{"compound": "C15 MgCu2", "method": "PBE+D3", "longitudinal wave velocity vl [km/s]": 5.25, "transverse speed of sound [km/s]": 2.73, "θD [K]": 379, "experiment": "Debye temperature 336 K (C15, from elastic constants)"}
{"compound": "C12H10Dy2O16", "space_group": "P-1, no. 2", "system": "S substituting for O (S(O)), 2i site, fractional coordinates 0.19, 0.44, 0.43, in equilibrium with the competing phases the host would decompose into", "method": "r2SCAN+rVV10 with HSE06 band edges", "formation energy at the VBM for charge state +1 [eV]": 0.20}
{"compound": "LaMn2GeN", "space_group": "Cmcm, no. 63", "method": "DFT (r2SCAN)", "Néel temperature [K]": 306, "T_MFA [K]": 927, "magnon energy bandwidth [meV]": 147, "largest spin-wave velocity [km/s]": 60, "minimum spin-wave velocity [km/s]": 17}
{"compound": "Ba5Sn2Sb", "space_group": "I4/mcm, no. 140", "method": "DFT (r2SCAN)", "E_form [eV atom⁻¹]": -0.94}